Simulation summary

Q: What does r²SCAN give for monoclinic IrTiZn$_3$ (P2$_1$/m, No. 11)?
A: The volume-specific absorption cross-section σ$_{abs}$/V of a small sphere in H₂O (400–700 nm) is 12 μm²/μm³ and the volume-specific absorption cross-section σ$_{abs}$/V of a small sphere in H₂O (700–1350 nm) is 4.0 μm²/μm³.

Task: estimate the r²SCAN result for tetragonal CrZn$_8$ (I4/mmm, No. 139).
Answer: volume-specific absorption cross-section σ$_{abs}$/V of a small sphere in H₂O (400–700 nm) 12 μm²/μm³ and volume-specific absorption cross-section σ$_{abs}$/V of a small sphere in H₂O (700–1350 nm) 2.5 μm²/μm³